Calculated properties

DFT-HSE06 gives C₁₃H₁₁NNiO₆ [P1̄] a calculated band gap E_g of 4.12 eV.
DFT-HSE06 predicts that Na2CuP [Cmcm] has a calculated lowest direct bandgap of 1.49 eV and a calculated E_g (with SOC) of 1.32 eV.
r2SCAN+U shifted to the HSE06 gap predicts that ZnVP₂O₇ [P1̄] has a refractive index in the long-wavelength limit of 1.73, a high-frequency dielectric constant of 2.99, a real refractive index (589 nm) of 1.75, a long-wavelength birefringence of 0.036, an optical birefringence at 589 nm of 0.039 and a threshold energy for direct absorption of 1 per micrometer of 3.89 eV.
DFT-r2SCAN predicts that MnP-type rhodium monogermanide has a ρλ along the worst axis of 31.1 ×10⁻¹⁶ Ω m².
r2SCAN+rVV10 gives AuOsBr6 [C2/m] a largest local spin moment inside an integration sphere of 1.13 Bohr magnetons.
r2SCAN+U predicts that Ba3Fe2ScO8 [P2/c] has a Ba 5p PDOS per atom integrated over occupied states of 5.9, a centre of gravity of the occupied Ba 5p states with respect to the Fermi energy of -11.21 eV, a Fe 3d PDOS per atom integrated over occupied states of 5.8, a centre of gravity of the occupied Fe 3d states with respect to the Fermi energy of -5.12 eV, a Sc 3d PDOS per atom integrated over occupied states of 1.2 and a centre of gravity of the occupied Sc 3d states with respect to the Fermi energy of -3.06 eV.
DFT-r2SCAN predicts that TlNbTeO₆ [Ima2] has a VB1–VB2 splitting of 0.00 eV.
DFT-r2SCAN predicts that La₃Pt₄ [R3̄] has a Fermi-level DOS projected onto La 5d orbitals (per eV per La atom) of 0.62, a Fermi-level DOS projected onto La 4f orbitals (per eV per La atom) of 0.063 and a Fermi-level DOS projected onto Pt 5d orbitals (per eV per Pt atom) of 0.099.
DFT-r2SCAN gives the Mössbauer hyperfine parameters of 119Sn in La₄IrSn₃ [Pmm2] an average isomer shift relative to CaSnO₃ or SnO₂ of 1.94 mm/s.
r2SCAN+U predicts that SrCa₃Mn₃TiO₁₂ [Amm2] has a net spin moment of 0.00 μ_B/atom.
r2SCAN+U predicts that BaFeF₆ [I4/mmm] has a local magnetic moment on Fe of 3.29 Bohr magnetons.
r2SCAN+rVV10 predicts that PtUSe₄ [P2/m] has a largest local spin moment inside an integration sphere of 1.70 Bohr magnetons.
r2SCAN+rVV10 predicts that Cm4O3Br4 [Pmm2] has an atomic volume of 22.2 Å³ per atom.
r2SCAN+U gives Sr₃Ni₂O₆ [R3̄c] a Ni 3d PDOS per atom integrated over occupied states of 8.1, an occupied Ni 3d band center relative to the valence band maximum of -3.27 eV, an O 2p PDOS per atom integrated over occupied states of 5.2 and an occupied O 2p band center relative to the valence band maximum of -2.10 eV.
r2SCAN+rVV10 gives IrVSe₄ [Cm] an elastic tensor component C11 of 39.3 GPa, an elastic tensor component C12 of 26.8 GPa, an elastic tensor component C13 of 33.1 GPa, an elastic tensor component C22 of 152 GPa, an elastic tensor component C23 of 38.8 GPa and an elastic tensor component C33 of 136 GPa.
DFT-r2SCAN predicts that SrAu₂F₈ [Pnnm] has an atomic volume of 16.7 Å³ per atom.